Calculated properties

## triclinic Ba4VN4 [P-1]
r²SCAN results
B0: 38 GPa